r²SCAN run on Al2Te3 [I41md] finished: average volume per atom = 35.9 Å3/atom
TM run on orthorhombic Hf₃Rh₆Zn₂Ga [Immm], at 15 GPa finished: average volume per atom = 14.1 Å3/atom
PBEsol run on tetragonal RuNiCuAl₃ [P4mm] finished: ΔEf = -0.55 eV per atom
PET-OMat-S (machine-learned potential) run on Pb2Sn2SSe3 [Pmm2], +1.5% uniaxial strain along [010] finished: lowest zone-center optical phonon frequency (negative if imaginary) = -97.85 cm^-1
r2SCAN+D3(BJ) run on monoclinic ordered Hg₀.₂₅Zn₀.₇₅Te₀.₂₅S₀.₇₅ [Cm] finished: harmonic mean of the directional hole effective masses = 0.316 m0, mixing enthalpy with respect to Cm HgZn₃S₄ and Cm HgZn₃Te₄ = 29.84 meV per atom
HSE06 run on tetragonal AlRh [I4₁/amd], with the lattice vectors of AlCu finished: N(E) within ~0.2 eV of EF = 0.542 states/eV per atom, avg. Fermi velocity vF = 5.131 10⁵ m/s
PBEsol+D3(BJ) run on Hg4STe3 [P3m1] finished: ΔEf = -0.09 eV per atom
OFR2 run on tetragonal TaPdZn₂ [P4/mmm] finished: average volume per atom = 14.6 Å3/atom
PBEsol run on rhombohedral PdSnTe₂ [R3̄m] finished: B0 = 74 GPa
PET-MAD-S 1.6 (machine-learned potential) run on rhombohedral ordered PbS₀.₂₅Se₀.₅Te₀.₂₅ [R3m] finished: lowest zone-center optical phonon frequency (negative if imaginary) = 31.52 cm^-1
r²SCAN run on tetragonal Ta₂CrIr [P4/mmm], -3.6% (001) biaxial strain, out-of-plane dimension fixed finished: mean nearest-neighbour distance = 2.613 angstrom, d_min(Ta–first shell) = 2.578 angstrom, d_max from Ta to its first coordination shell = 3.360 angstrom
HSE06 run on tetragonal Ca₂CuAuN [P4/mmm] finished: calculated electronic band gap = 0.00 eV